Compound	System	Theory	Remark	Effective correlation energy U [eV]
N on O's site in amorphous InGaZnO4 of low density (5.24 g/cm³)	at an O site originally bonded to Ga at 1.91 Å, Zn at 1.95 Å, In at 2.17 Å	HSE06	a learned potential made the glass; not checked against measurements, and a related check on crystals missed; a single hole may be bound too weakly; one site in one model	0.69